According to HISS, an O vacancy with added N near the interface of amorphous HfO2 on amorphous SiO2 (1.2 Å into the amorphous HfO2 from interface 1) (remark: one site in one model; a metastable level in HSE06; the passivant doesn't stay bonded at the defect; a nearby site is lower; a lower state of another sort isn't counted; includes a wider rearrangement of the stack; an unsure charge correction; the same calculation in HSE06 missed its lab check) has a transition level above valence band of amorphous HfO2 (+5/+4) of 2.30 eV.
According to TASK, O interstitial near the amorphous HfO2/amorphous Al2O3 interface (layer: amorphous Al2O3, distance from interface 1: 1.7 Å, bonded atoms: 2 Al + 1 Hf (charge +2), 3 Al (charge -2)) (remark: one site in one model; includes a wider rearrangement of the stack; its depth differs with its charge; the same calculation in HSE06 missed its lab check) has a transition level above valence band of amorphous HfO2 (0/-2) of 1.13 eV.